First-principles data

* beta-gallium(III) oxide, nearest-neighbor Cl_O–Li_Ga pair, charge 0, spin 1/2, on the Ga site with 4 O at a mean 1.84 Å and the O site with 3 Ga at a mean 1.91 Å, about C1 symmetry, nucleus: O with 1 Li at 1.88 Å and 2 Ga at 1.89 to 2.00 Å, with the most spin: HSE isotropic part of the ¹⁷O hyperfine tensor -60.0 MHz, anisotropic ¹⁷O hyperfine coupling constant b (A∥ = a + 2b) -123 MHz, nuclear quadrupole coupling constant of ¹⁷O -12.1 MHz, η_EFG 0.57, net spin within the atom's Voronoi cell 0.801 electrons, Ns↑ − Ns↓ in the atom's PAW sphere 0.013 electrons
* m-hafnia, nearest-neighbor C_O–Li_i pair, charge 0, spin 1/2, on the O site with 4 Hf at a mean 2.20 Å, about C1 symmetry, nucleus: O with 4 Hf at 2.15 to 2.22 Å, 2.71 Å from the atom with the most spin: HSE isotropic part of the ¹⁷O hyperfine tensor -6.47 MHz, anisotropic ¹⁷O hyperfine coupling constant b (A∥ = a + 2b) -3.62 MHz, nuclear quadrupole coupling constant of ¹⁷O -0.69 MHz, η_EFG 0.65, net spin within the atom's Voronoi cell 0.021 electrons, Ns↑ − Ns↓ in the atom's PAW sphere 0.001 electrons
* m-zirconium dioxide, point defect Co_Zr, charge -2, spin 3/2, about C1 symmetry, nucleus: O with 3 Zr at 2.11 to 2.21 Å and 1 Co at 2.23 Å, 2.23 Å from the atom with the most spin: HSE isotropic part of the ¹⁷O hyperfine tensor -9.28 MHz, anisotropic ¹⁷O hyperfine coupling constant b (A∥ = a + 2b) -1.94 MHz, nuclear quadrupole coupling constant of ¹⁷O -0.72 MHz, η_EFG 0.42, net spin within the atom's Voronoi cell 0.024 electrons, Ns↑ − Ns↓ in the atom's PAW sphere 0.003 electrons
* hafnon (hafnium silicate), nearest-neighbor F_O–P_Si pair, charge -1, spin 1/2, about C1 symmetry, nucleus: O with 1 P at 1.70 Å and 2 Hf at 2.11 to 2.16 Å, 1.7 Å from the atom with the most spin: HSE (remark: this charge is never the stable one) isotropic part of the ¹⁷O hyperfine tensor -74.5 MHz, anisotropic ¹⁷O hyperfine coupling constant b (A∥ = a + 2b) -18.8 MHz, nuclear quadrupole coupling constant of ¹⁷O -3.11 MHz, η_EFG 0.83, net spin within the atom's Voronoi cell 0.122 electrons, Ns↑ − Ns↓ in the atom's PAW sphere 0.008 electrons
* HZO (Pc), nearest-neighbor N_O–W_Hf pair, polar orthorhombic phase, Hf and Zr in alternate (001) planes, charge 0, spin 1/2, on the O site with 2 Hf and 1 Zr at a mean 2.11 Å, about C1 symmetry, nucleus: O with 1 W at 2.09 Å, 2 Zr at 2.14 to 2.28 Å and 1 Hf at 2.38 Å, 2.09 Å from the atom with the most spin: HSE isotropic part of the ¹⁷O hyperfine tensor -1.26 MHz, anisotropic ¹⁷O hyperfine coupling constant b (A∥ = a + 2b) -4.19 MHz, nuclear quadrupole coupling constant of ¹⁷O -2.22 MHz, η_EFG 0.59, net spin within the atom's Voronoi cell 0.031 electrons, p-orbital spin population in the atom's PAW sphere 0.008 electrons
* c-indium(III) oxide, point defect Cd_In, charge +1, spin 1, on the In site with 6 O at a mean 2.19 Å, about C2 symmetry, nucleus: O with 3 In at 2.19 to 2.29 Å and 1 Cd at 2.36 Å, with the most spin, mean of 2 alike: HSE (remark: a lower, rearranged state exists) isotropic part of the ¹⁷O hyperfine tensor -19.5 MHz, anisotropic ¹⁷O hyperfine coupling constant b (A∥ = a + 2b) -48.9 MHz, nuclear quadrupole coupling constant of ¹⁷O -10.6 MHz, η_EFG 0.09, net spin within the atom's Voronoi cell 0.635 electrons, Ns↑ − Ns↓ in the atom's PAW sphere 0.010 electrons
* alpha-aluminum oxide (R-3c), nearest-neighbor C_Al–Mg_Al pair, charge +3, spin 3/2, about C1 symmetry, nucleus: O with 3 Al at 1.86 to 2.00 Å, 2.77 Å from the atom with the most spin: PBEsol on HSE06 geometries (remark: the ground state is unsure) isotropic part of the ¹⁷O hyperfine tensor -9.54 MHz, anisotropic ¹⁷O hyperfine coupling constant b (A∥ = a + 2b) -27.4 MHz, nuclear quadrupole coupling constant of ¹⁷O -7.05 MHz, net spin within the atom's Voronoi cell 0.559 electrons
* α-quartz SiO2 (P3221), Hf on Si's site next to P on Si's site, charge 0, spin 1/2, about C1 symmetry, nucleus: O with 1 P at 1.58 Å and 1 Hf at 1.98 Å, 1.58 Å from the atom with the most spin: r2SCAN on HSE06 geometries (remark: this charge is never the stable one; in a test radical the isotropic part was over 25% off the all-electron value) isotropic part of the ¹⁷O hyperfine tensor -13.1 MHz, anisotropic ¹⁷O hyperfine coupling constant b (A∥ = a + 2b) -3.11 MHz
* rutile TiO2 (P42/mnm), Os on Ti's site, charge 0, spin 1, about D2h symmetry, nucleus: O with 2 Ti at 1.90 to 1.97 Å and 1 Os at 2.01 Å, 2.01 Å from the atom with the most spin, mean of 4 alike: PBEsol on HSE06 geometries isotropic part of the ¹⁷O hyperfine tensor -0.64 MHz, anisotropic ¹⁷O hyperfine coupling constant b (A∥ = a + 2b) -4.34 MHz, nuclear quadrupole coupling constant of ¹⁷O -3.63 MHz, net spin within the atom's Voronoi cell 0.063 electrons
* zinc oxide, point defect Os_Zn, charge +1, spin 3/2, about Cs symmetry, nucleus: O with 4 Zn at 1.97 to 1.98 Å, 3.44 Å from the atom with the most spin: DD-PBE0 on HSE06 geometries (remark: the ground state is unsure) isotropic part of the ¹⁷O hyperfine tensor -9.67 MHz, anisotropic ¹⁷O hyperfine coupling constant b (A∥ = a + 2b) -1.41 MHz, nuclear quadrupole coupling constant of ¹⁷O 0.37 MHz, net spin within the atom's Voronoi cell 0.031 electrons
* magnesium oxide, nearest-neighbor B_Mg–Ti_Mg pair, charge -1, spin 1, about Cs symmetry, nucleus: O with 1 B at 1.35 Å, 4 Mg at 2.02 to 2.26 Å and 1 Ti at 2.28 Å, 2.28 Å from the atom with the most spin: PBEsol on HSE06 geometries isotropic part of the ¹⁷O hyperfine tensor -16.3 MHz, anisotropic ¹⁷O hyperfine coupling constant b (A∥ = a + 2b) 2.44 MHz, nuclear quadrupole coupling constant of ¹⁷O 0.69 MHz, net spin within the atom's Voronoi cell 0.075 electrons